First-principles data

Compound & Case & Method & Remark & Result \\
\hline
amorphous In-Ga-Zn oxide (In:Ga:Zn = 2:3:1) & O atom (neighbours In at 2.05 Å (which has 4 O), In at 2.08 Å (5 O), In at 2.11 Å (5 O)), defect-free, quenched sample 7, 1 eV broadening, energy scale calibrated to ZnO's measured peak & LAK with a full core hole on r2SCAN geometries & such values missed their lab check; a learned potential made the glass & onset of the O K-edge absorption (where the cross-section reaches 0.25 Mb) 531.25 eV; centroid of the O K-edge absorption (over 528 to 548 eV) 538.29 eV; peak energy of the O K-edge absorption (1st of 3 peaks) 532.7 eV; peak energy of the O K-edge absorption (2nd of 3 peaks) 536.7 eV; peak energy of the O K-edge absorption (3rd of 3 peaks) 538.4 eV \\
amorphous multicomponent oxide with In, Ga and Zn cations in a mole ratio of 3:1:1 & O atom (neighbours Zn at 1.96 Å (which has 3 O), Ga at 1.97 Å (5 O), In at 2.26 Å (6 O), In at 2.28 Å (5 O)), quenched structure 8, no defects, broadening of 1 eV, energy axis shifted so the ZnO peak matches experiment & LAK with a full core hole on r2SCAN geometries & such values missed their lab check; a learned potential made the glass & onset of the O K-edge absorption (where the cross-section reaches 0.25 Mb) 531.91 eV; centroid of the O K-edge absorption (over 528 to 548 eV) 538.42 eV; peak energy of the O K-edge absorption (1st of 2 peaks) 533.7 eV; peak energy of the O K-edge absorption (2nd of 2 peaks) 539.3 eV \\
indium zinc oxide (amorphous, 2 In per 1 Zn) & O atom (neighbours In at 2.04 Å (which has 5 O), In at 2.09 Å (6 O), In at 2.12 Å (5 O)), quenched configuration 3, free of defects, after an energy-lowering rearrangement, broadening width 1 eV, measured ZnO peak used as the energy calibration standard & r2SCAN with a full core hole & such values missed their lab check; a learned potential made the glass & onset of the O K-edge absorption (where the cross-section reaches 0.25 Mb) 531.24 eV; centroid of the O K-edge absorption (over 528 to 548 eV) 538.37 eV; peak energy of the O K-edge absorption (1st of 3 peaks) 533.8 eV; peak energy of the O K-edge absorption (2nd of 3 peaks) 539.2 eV; peak energy of the O K-edge absorption (3rd of 3 peaks) 541.7 eV \\
amorphous multicomponent oxide with In, Ga and Zn cations in a mole ratio of 2:1:3 & O atom (neighbours Ga at 1.78 Å (which has 4 O), Zn at 1.88 Å (4 O), Zn at 1.97 Å (4 O)), quenched structure 7, no defects, broadening of 1 eV, energy axis shifted so the ZnO peak matches experiment & r2SCAN with a full core hole & such values missed their lab check; a learned potential made the glass & onset of the O K-edge absorption (where the cross-section reaches 0.25 Mb) 532.12 eV; centroid of the O K-edge absorption (over 528 to 548 eV) 538.85 eV; peak energy of the O K-edge absorption (1st of 2 peaks) 534.7 eV; peak energy of the O K-edge absorption (2nd of 2 peaks) 538.3 eV \\
indium gallium oxide (amorphous, 1 In per 5 Ga) & O atom (neighbours Ga at 1.93 Å (which has 4 O), Ga at 1.96 Å (4 O), Ga at 2.00 Å (5 O); 1.98 Å from the defect) at an O vacancy (charge +2; the missing O was bonded to 3 Ga; nearest metals Ga at 1.8 Å, Ga at 2.0 Å, Ga at 2.3 Å, Ga at 2.5 Å and Ga at 3.2 Å), spectrum broadened by 1 eV, photon energies calibrated using the experimental ZnO peak & r2SCAN with half a core hole & such values missed their lab check; a learned potential made the glass; includes a lasting rearrangement of the glass & onset of the O K-edge absorption (where the cross-section reaches 0.25 Mb) 532.56 eV; centroid of the O K-edge absorption (over 528 to 548 eV) 538.76 eV; peak energy of the O K-edge absorption (the only peak) 534.4 eV \\
amorphous multicomponent oxide with In, Ga and Zn cations in a mole ratio of 1:4:1 & O atom (neighbours Ga at 1.83 Å (which has 5 O), Ga at 1.86 Å (4 O), Zn at 2.06 Å (5 O)), quenched structure 1, no defects, broadening of 1 eV, energy axis shifted so the ZnO peak matches experiment & r2SCAN with half a core hole & such values missed their lab check; a learned potential made the glass & onset of the O K-edge absorption (where the cross-section reaches 0.25 Mb) 532.57 eV; centroid of the O K-edge absorption (over 528 to 548 eV) 539.18 eV; peak energy of the O K-edge absorption (1st of 3 peaks) 535.0 eV; peak energy of the O K-edge absorption (2nd of 3 peaks) 536.9 eV; peak energy of the O K-edge absorption (3rd of 3 peaks) 539.9 eV \\
amorphous Ga-Zn oxide (Ga:Zn = 1:5) & O atom (neighbours Ga at 1.85 Å (which has 5 O), Zn at 1.89 Å (4 O), Zn at 1.97 Å (4 O), Zn at 2.14 Å (4 O)), defect-free, quenched sample 6, 1 eV broadening, energy scale calibrated to ZnO's measured peak & r2SCAN with half a core hole & such values missed their lab check; a learned potential made the glass & onset of the O K-edge absorption (where the cross-section reaches 0.25 Mb) 532.70 eV; centroid of the O K-edge absorption (over 528 to 548 eV) 539.23 eV; peak energy of the O K-edge absorption (1st of 2 peaks) 536.7 eV; peak energy of the O K-edge absorption (2nd of 2 peaks) 540.4 eV \\
non-crystalline InGaZnO4 formed by cooling at 270 kelvin per picosecond & O atom (neighbours Ga at 1.83 Å (which has 4 O), Ga at 1.93 Å (5 O), Ga at 2.08 Å (5 O)), quenched structure 5, no defects, broadening of 1 eV, energy axis shifted so the ZnO peak matches experiment & r2SCAN with a full core hole & such values missed their lab check; a learned potential made the glass & onset of the O K-edge absorption (where the cross-section reaches 0.25 Mb) 532.25 eV; centroid of the O K-edge absorption (over 528 to 548 eV) 538.78 eV; peak energy of the O K-edge absorption (1st of 3 peaks) 534.1 eV; peak energy of the O K-edge absorption (2nd of 3 peaks) 536.1 eV; peak energy of the O K-edge absorption (3rd of 3 peaks) 539.7 eV \\
indium gallium oxide (amorphous, 1 In per 2 Ga) & O atom (neighbours Ga at 1.84 Å (which has 4 O), Ga at 1.86 Å (4 O), Ga at 2.00 Å (5 O)), quenched structure 5, no defects, broadening of 1 eV, energy axis shifted so the ZnO peak matches experiment & r2SCAN with a full core hole & such values missed their lab check; a learned potential made the glass & onset of the O K-edge absorption (where the cross-section reaches 0.25 Mb) 532.23 eV; centroid of the O K-edge absorption (over 528 to 548 eV) 539.23 eV; peak energy of the O K-edge absorption (1st of 4 peaks) 533.9 eV; peak energy of the O K-edge absorption (2nd of 4 peaks) 535.6 eV; peak energy of the O K-edge absorption (3rd of 4 peaks) 540.5 eV; peak energy of the O K-edge absorption (4th of 4 peaks) 546.8 eV \\
amorphous In-Ga oxide (In:Ga = 3:1) & O atom (neighbours Ga at 1.84 Å (which has 4 O), In at 2.16 Å (6 O), In at 2.18 Å (6 O), In at 2.52 Å (6 O)), defect-free, quenched sample 5, 1 eV broadening, energy scale calibrated to ZnO's measured peak & LAK with a full core hole on r2SCAN geometries & such values missed their lab check; a learned potential made the glass & onset of the O K-edge absorption (where the cross-section reaches 0.25 Mb) 532.17 eV; centroid of the O K-edge absorption (over 528 to 548 eV) 538.26 eV; peak energy of the O K-edge absorption (1st of 3 peaks) 533.9 eV; peak energy of the O K-edge absorption (2nd of 3 peaks) 537.2 eV; peak energy of the O K-edge absorption (3rd of 3 peaks) 541.9 eV \\
amorphous In-Zn oxide (In:Zn = 5:1) & O atom (neighbours In at 2.10 Å (which has 6 O), In at 2.15 Å (5 O), In at 2.29 Å (5 O), In at 2.42 Å (6 O)), defect-free, quenched sample 5, 1 eV broadening, energy scale calibrated to ZnO's measured peak & LAK with a full core hole on r2SCAN geometries & such values missed their lab check; a learned potential made the glass & onset of the O K-edge absorption (where the cross-section reaches 0.25 Mb) 531.32 eV; centroid of the O K-edge absorption (over 528 to 548 eV) 538.08 eV; peak energy of the O K-edge absorption (1st of 3 peaks) 533.2 eV; peak energy of the O K-edge absorption (2nd of 3 peaks) 539.7 eV; peak energy of the O K-edge absorption (3rd of 3 peaks) 546.5 eV \\
gallium zinc oxide (amorphous, 2 Ga per 1 Zn) & O atom (neighbours Ga at 1.83 Å (which has 4 O), Ga at 1.84 Å (5 O), Zn at 2.16 Å (6 O)), quenched structure 1, no defects, broadening of 1 eV, energy axis shifted so the ZnO peak matches experiment & r2SCAN with half a core hole & such values missed their lab check; a learned potential made the glass & onset of the O K-edge absorption (where the cross-section reaches 0.25 Mb) 532.60 eV; centroid of the O K-edge absorption (over 528 to 548 eV) 539.31 eV; peak energy of the O K-edge absorption (1st of 2 peaks) 535.9 eV; peak energy of the O K-edge absorption (2nd of 2 peaks) 539.2 eV \\
amorphous multicomponent oxide with In, Ga and Zn cations in a mole ratio of 1:3:2 & O atom (neighbours Ga at 1.83 Å (which has 4 O), Ga at 1.88 Å (4 O), Zn at 2.02 Å (4 O)), quenched structure 5, no defects, broadening of 1 eV, energy axis shifted so the ZnO peak matches experiment & r2SCAN with a full core hole & such values missed their lab check; a learned potential made the glass & onset of the O K-edge absorption (where the cross-section reaches 0.25 Mb) 532.61 eV; centroid of the O K-edge absorption (over 528 to 548 eV) 538.79 eV; peak energy of the O K-edge absorption (1st of 3 peaks) 534.6 eV; peak energy of the O K-edge absorption (2nd of 3 peaks) 537.0 eV; peak energy of the O K-edge absorption (3rd of 3 peaks) 543.7 eV \\
amorphous Ga-Zn oxide (Ga:Zn = 1:1) & O atom (neighbours Ga at 1.86 Å (which has 4 O), Ga at 1.93 Å (4 O), Ga at 1.97 Å (4 O); 1.86 Å from the defect) at an O vacancy (charge +2; the missing O was bonded to 2 Ga and 1 Zn; nearest metals Ga at 2.0 Å, Ga at 2.4 Å, Zn at 2.7 Å, Ga at 3.5 Å and Ga at 3.7 Å), 1 eV broadening, energy scale calibrated to ZnO's measured peak & LAK with a full core hole on r2SCAN geometries & such values missed their lab check; a learned potential made the glass & onset of the O K-edge absorption (where the cross-section reaches 0.25 Mb) 532.22 eV; centroid of the O K-edge absorption (over 528 to 548 eV) 538.62 eV; peak energy of the O K-edge absorption (1st of 3 peaks) 533.2 eV; peak energy of the O K-edge absorption (2nd of 3 peaks) 538.4 eV; peak energy of the O K-edge absorption (3rd of 3 peaks) 544.4 eV \\
amorphous multicomponent oxide with In, Ga and Zn cations in a mole ratio of 5:1:6 & O atom (neighbours Ga at 1.87 Å (which has 4 O), In at 2.13 Å (6 O), In at 2.35 Å (6 O), In at 2.43 Å (5 O)), quenched structure 7, no defects, broadening of 1 eV, energy axis shifted so the ZnO peak matches experiment & LAK with a full core hole on r2SCAN geometries & such values missed their lab check; a learned potential made the glass & onset of the O K-edge absorption (where the cross-section reaches 0.25 Mb) 531.53 eV; centroid of the O K-edge absorption (over 528 to 548 eV) 538.37 eV; peak energy of the O K-edge absorption (1st of 3 peaks) 533.4 eV; peak energy of the O K-edge absorption (2nd of 3 peaks) 535.5 eV; peak energy of the O K-edge absorption (3rd of 3 peaks) 537.8 eV \\
gallium zinc oxide (amorphous, 5 Ga per 1 Zn) & O atom (of a hydroxyl; neighbours Ga at 1.88 Å (which has 4 O), Ga at 1.91 Å (5 O); H at 0.997 Å; 1.0 Å from the defect) at interstitial H (charge +1; as a hydroxyl; nearest metals Ga at 2.5 Å, Ga at 2.6 Å, Ga at 2.6 Å, Ga at 2.7 Å and Ga at 3.3 Å), spectrum broadened by 1 eV, photon energies calibrated using the experimental ZnO peak & r2SCAN with half a core hole & such values missed their lab check; a learned potential made the glass; includes a lasting rearrangement of the glass & onset of the O K-edge absorption (where the cross-section reaches 0.25 Mb) 533.80 eV; centroid of the O K-edge absorption (over 528 to 548 eV) 540.73 eV; peak energy of the O K-edge absorption (1st of 3 peaks) 535.6 eV; peak energy of the O K-edge absorption (2nd of 3 peaks) 538.2 eV; peak energy of the O K-edge absorption (3rd of 3 peaks) 542.0 eV \\
gallium zinc oxide (amorphous, 1 Ga per 2 Zn) & O atom (neighbours Zn at 1.94 Å (which has 4 O), Zn at 1.99 Å (4 O), Zn at 2.00 Å (4 O), Zn at 2.00 Å (4 O)), quenched structure 2, no defects, broadening of 1 eV, energy axis shifted so the ZnO peak matches experiment & r2SCAN with a full core hole & such values missed their lab check; a learned potential made the glass & onset of the O K-edge absorption (where the cross-section reaches 0.25 Mb) 532.44 eV; centroid of the O K-edge absorption (over 528 to 548 eV) 538.48 eV; peak energy of the O K-edge absorption (1st of 2 peaks) 535.1 eV; peak energy of the O K-edge absorption (2nd of 2 peaks) 544.7 eV \\
indium zinc oxide (amorphous, 1 In per 2 Zn) & O atom (neighbours Zn at 1.88 Å (which has 3 O), Zn at 1.99 Å (4 O), Zn at 2.14 Å (4 O), In at 2.20 Å (6 O); 3.05 Å from the defect) at an O vacancy (charge +2; the missing O was bonded to 4 Zn; nearest metals Zn at 2.0 Å, Zn at 2.1 Å, Zn at 2.3 Å, Zn at 2.5 Å and Zn at 3.5 Å), spectrum broadened by 1 eV, photon energies calibrated using the experimental ZnO peak & r2SCAN with half a core hole & such values missed their lab check; a learned potential made the glass; includes a lasting rearrangement of the glass & onset of the O K-edge absorption (where the cross-section reaches 0.25 Mb) 531.19 eV; centroid of the O K-edge absorption (over 528 to 548 eV) 538.53 eV; peak energy of the O K-edge absorption (1st of 3 peaks) 534.8 eV; peak energy of the O K-edge absorption (2nd of 3 peaks) 538.9 eV; peak energy of the O K-edge absorption (3rd of 3 peaks) 546.8 eV \\
amorphous multicomponent oxide with In, Ga and Zn cations in a mole ratio of 10:1:1 & O atom (neighbours Zn at 1.92 Å (which has 4 O), In at 2.06 Å (5 O), In at 2.14 Å (6 O)), quenched configuration 3, free of defects, after an energy-lowering rearrangement, broadening width 1 eV, measured ZnO peak used as the energy calibration standard & LAK with a full core hole on r2SCAN geometries & such values missed their lab check; a learned potential made the glass & onset of the O K-edge absorption (where the cross-section reaches 0.25 Mb) 531.66 eV; centroid of the O K-edge absorption (over 528 to 548 eV) 538.50 eV; peak energy of the O K-edge absorption (1st of 4 peaks) 533.6 eV; peak energy of the O K-edge absorption (2nd of 4 peaks) 536.4 eV; peak energy of the O K-edge absorption (3rd of 4 peaks) 538.3 eV; peak energy of the O K-edge absorption (4th of 4 peaks) 545.3 eV \\
indium gallium oxide (amorphous, 1 In per 1 Ga) & O atom (neighbours Ga at 1.96 Å (which has 5 O), In at 2.11 Å (6 O), In at 2.19 Å (6 O), In at 2.27 Å (5 O); 2.09 Å from the defect) at an O vacancy (charge 0; the missing O was bonded to 2 In and 2 Ga; nearest metals Ga at 1.3 Å, In at 1.9 Å, In at 2.2 Å, Ga at 2.6 Å and Ga at 3.6 Å), spectrum broadened by 1 eV, photon energies calibrated using the experimental ZnO peak & LAK with a full core hole on r2SCAN geometries & such values missed their lab check; a learned potential made the glass & onset of the O K-edge absorption (where the cross-section reaches 0.25 Mb) 531.30 eV; centroid of the O K-edge absorption (over 528 to 548 eV) 538.60 eV; peak energy of the O K-edge absorption (1st of 3 peaks) 532.9 eV; peak energy of the O K-edge absorption (2nd of 3 peaks) 536.7 eV; peak energy of the O K-edge absorption (3rd of 3 peaks) 542.0 eV \\
amorphous Ga2O3 & O atom (neighbours Ga at 1.83 Å (which has 4 O), Ga at 1.89 Å (5 O), Ga at 2.01 Å (6 O)), quenched structure 6, no defects, broadening of 1 eV, energy axis shifted so the ZnO peak matches experiment & r2SCAN with half a core hole & such values missed their lab check; a learned potential made the glass & onset of the O K-edge absorption (where the cross-section reaches 0.25 Mb) 533.04 eV; centroid of the O K-edge absorption (over 528 to 548 eV) 539.41 eV; peak energy of the O K-edge absorption (1st of 3 peaks) 536.3 eV; peak energy of the O K-edge absorption (2nd of 3 peaks) 538.0 eV; peak energy of the O K-edge absorption (3rd of 3 peaks) 539.9 eV \\
indium zinc oxide (amorphous, 1 In per 5 Zn) & O atom (neighbours Zn at 2.11 Å (which has 5 O), In at 2.15 Å (5 O), In at 2.19 Å (6 O), In at 2.25 Å (6 O)), quenched configuration 1, free of defects, after an energy-lowering rearrangement, broadening width 1 eV, measured ZnO peak used as the energy calibration standard & r2SCAN with half a core hole & such values missed their lab check; a learned potential made the glass & onset of the O K-edge absorption (where the cross-section reaches 0.25 Mb) 531.17 eV; centroid of the O K-edge absorption (over 528 to 548 eV) 538.22 eV; peak energy of the O K-edge absorption (1st of 3 peaks) 533.4 eV; peak energy of the O K-edge absorption (2nd of 3 peaks) 537.6 eV; peak energy of the O K-edge absorption (3rd of 3 peaks) 541.1 eV \\
amorphous multicomponent oxide with In, Ga and Zn cations in a mole ratio of 1:3:6 & O atom (neighbours Ga at 1.90 Å (which has 4 O), Zn at 2.02 Å (4 O), In at 2.10 Å (5 O), Zn at 2.41 Å (5 O); 2.47 Å from the defect) at an O vacancy (charge 0; the missing O was bonded to 1 In, 1 Ga and 2 Zn; nearest metals Zn at 1.6 Å, Zn at 1.7 Å, In at 2.2 Å, Ga at 2.4 Å and Zn at 2.8 Å), spectrum broadened by 1 eV, photon energies calibrated using the experimental ZnO peak & r2SCAN with half a core hole & such values missed their lab check; a learned potential made the glass & onset of the O K-edge absorption (where the cross-section reaches 0.25 Mb) 531.22 eV; centroid of the O K-edge absorption (over 528 to 548 eV) 538.65 eV; peak energy of the O K-edge absorption (1st of 2 peaks) 534.4 eV; peak energy of the O K-edge absorption (2nd of 2 peaks) 539.9 eV \\
indium gallium oxide (amorphous, 2 In per 1 Ga) & O atom (of a hydroxyl; neighbours Ga at 1.93 Å (which has 5 O), In at 2.21 Å (6 O), Ga at 2.34 Å (5 O); H at 0.983 Å; 0.98 Å from the defect) at interstitial H (charge +1; as a hydroxyl; nearest metals Ga at 2.4 Å, In at 2.6 Å, Ga at 2.8 Å, Ga at 2.9 Å and In at 3.0 Å), spectrum broadened by 1 eV, photon energies calibrated using the experimental ZnO peak & r2SCAN with half a core hole & such values missed their lab check; a learned potential made the glass & onset of the O K-edge absorption (where the cross-section reaches 0.25 Mb) 533.81 eV; centroid of the O K-edge absorption (over 528 to 548 eV) 540.35 eV; peak energy of the O K-edge absorption (1st of 2 peaks) 535.8 eV; peak energy of the O K-edge absorption (2nd of 2 peaks) 540.4 eV \\
indium zinc oxide (amorphous, 1 In per 3 Zn) & O atom (neighbours Zn at 1.95 Å (which has 4 O), Zn at 2.05 Å (5 O), In at 2.14 Å (4 O), In at 2.27 Å (6 O); 1.93 Å from the defect) at an O vacancy (charge +2; the missing O was bonded to 1 In and 3 Zn; nearest metals Zn at 2.3 Å, In at 2.3 Å, Zn at 2.6 Å, Zn at 2.7 Å and Zn at 2.7 Å), spectrum broadened by 1 eV, photon energies calibrated using the experimental ZnO peak & LAK with a full core hole on r2SCAN geometries & such values missed their lab check; a learned potential made the glass & onset of the O K-edge absorption (where the cross-section reaches 0.25 Mb) 531.47 eV; centroid of the O K-edge absorption (over 528 to 548 eV) 538.37 eV; peak energy of the O K-edge absorption (1st of 3 peaks) 534.6 eV; peak energy of the O K-edge absorption (2nd of 3 peaks) 541.1 eV; peak energy of the O K-edge absorption (3rd of 3 peaks) 545.0 eV \\
amorphous multicomponent oxide with In, Ga and Zn cations in a mole ratio of 4:2:3 & O atom (neighbours In at 2.07 Å (which has 5 O), In at 2.10 Å (6 O), In at 2.17 Å (6 O)), quenched structure 5, no defects, broadening of 1 eV, energy axis shifted so the ZnO peak matches experiment & LAK with a full core hole on r2SCAN geometries & such values missed their lab check; a learned potential made the glass & onset of the O K-edge absorption (where the cross-section reaches 0.25 Mb) 531.14 eV; centroid of the O K-edge absorption (over 528 to 548 eV) 538.19 eV; peak energy of the O K-edge absorption (1st of 2 peaks) 532.5 eV; peak energy of the O K-edge absorption (2nd of 2 peaks) 537.4 eV \\
amorphous multicomponent oxide with In, Ga and Zn cations in a mole ratio of 4:1:1 & O atom (neighbours Zn at 1.93 Å (which has 4 O), In at 2.11 Å (6 O), In at 2.15 Å (5 O), In at 2.53 Å (4 O); 3.1 Å from the defect) at an O vacancy (charge 0; the missing O was bonded to 4 In; nearest metals In at 1.8 Å, In at 2.1 Å, In at 2.2 Å, In at 2.8 Å and In at 3.5 Å), spectrum broadened by 1 eV, photon energies calibrated using the experimental ZnO peak & r2SCAN with half a core hole & such values missed their lab check; a learned potential made the glass; includes a lasting rearrangement of the glass & onset of the O K-edge absorption (where the cross-section reaches 0.25 Mb) 530.86 eV; centroid of the O K-edge absorption (over 528 to 548 eV) 538.07 eV; peak energy of the O K-edge absorption (1st of 4 peaks) 533.3 eV; peak energy of the O K-edge absorption (2nd of 4 peaks) 535.4 eV; peak energy of the O K-edge absorption (3rd of 4 peaks) 538.5 eV; peak energy of the O K-edge absorption (4th of 4 peaks) 544.5 eV \\
amorphous multicomponent oxide with In, Ga and Zn cations in a mole ratio of 3:2:1 & O atom (neighbours Ga at 1.84 Å (which has 4 O), Ga at 1.92 Å (5 O), In at 2.08 Å (6 O)), quenched structure 3, no defects, broadening of 1 eV, energy axis shifted so the ZnO peak matches experiment & r2SCAN with half a core hole & such values missed their lab check; a learned potential made the glass & onset of the O K-edge absorption (where the cross-section reaches 0.25 Mb) 532.20 eV; centroid of the O K-edge absorption (over 528 to 548 eV) 539.22 eV; peak energy of the O K-edge absorption (1st of 3 peaks) 534.0 eV; peak energy of the O K-edge absorption (2nd of 3 peaks) 538.3 eV; peak energy of the O K-edge absorption (3rd of 3 peaks) 542.1 eV \\
amorphous In-Ga-Zn oxide (In:Ga:Zn = 2:1:1) & random O atom, defect-free & LAK with a full core hole on r2SCAN geometries & such values missed their lab check; a learned potential made the glass & onset of the O K-edge absorption (where the cross-section reaches 0.25 Mb, with 1 eV broadening, calibrated to ZnO's measured peak, mean over the 5 sites where it's bonded to 1 In, 1 Ga and 1 Zn) 531.69 eV; centroid of the O K-edge absorption (over 528 to 548 eV, with 1 eV broadening, calibrated to ZnO's measured peak, mean over 64 sites) 538.40 eV; centroid of the O K-edge absorption (over 528 to 548 eV, with 1 eV broadening, calibrated to ZnO's measured peak, lowest of 64 sites) 537.82 eV; centroid of the O K-edge absorption (over 528 to 548 eV, with 1 eV broadening, calibrated to ZnO's measured peak, highest of 64 sites) 539.08 eV; scatter (1σ) of the centroid of the O K-edge absorption (over 64 sites) 0.25 eV; centroid of the O K-edge absorption (over 528 to 548 eV, with 1 eV broadening, calibrated to ZnO's measured peak, mean over the 7 sites where it's bonded to 2 In and 1 Ga) 538.61 eV \\